Computed values

r²SCAN gives a neutral O vacancy in SrBi2Ta2O9 (space group I4/mmm) (site 4d at 0 0.5 0.25, O-rich) a unrelaxed formation energy of 4.39 eV and a change of net moment of 0.0 μB.